DFT results

1. CdHg₂Zn₂S₅ (Imm2): PBEsol effective mass of electrons 0.07 m₀
2. Cd₄MgTe₅ (Imm2): PBEsol effective mass of electrons 0.08 m₀
3. CaAu2GeS2Se2 (C2): r2SCAN effective mass of electrons 0.33 m₀
4. MgZnSi₂As₄ (Pc): PBEsol+U (remark: doubtful) effective mass of electrons 0.13 m₀
5. AuC₂N₃ (Cmcm): rVV10 effective mass of electrons 0.28 m₀
6. KAlTe₂ (I-42d): LDA effective mass of electrons 0.22 m₀
7. HfZrRh₂Sb₂ (R3m): r2SCAN effective mass of electrons 1.54 m₀
8. KAg₂YCl₆ (R-3): LDA effective mass of electrons 0.47 m₀
9. InAlSe₃ (Cc): rMS-RPBEl effective mass of electrons 0.24 m₀
10. Li₂CuPS₄ (I-4): r2SCAN effective mass of electrons 1.26 m₀
11. Hf₂N₂Te (Immm): PBEsol (remark: doubtful) effective mass of electrons 0.32 m₀
12. LaCuO₂ (P6₃/mmc): PBEsol effective mass of electrons 0.83 m₀
13. SiSbH (R3m): r2SCAN+D3(BJ) effective mass of electrons 0.30 m₀
14. RbNaCa₂AsSb (P4mm): MGGAC effective mass of electrons 0.58 m₀
15. Pb₃S₂Br₂ (C2/m): mBEEF effective mass of electrons 0.38 m₀
16. Li₄TiSnO₆ (C2/m): PBEsol (remark: doubtful) effective mass of electrons 0.91 m₀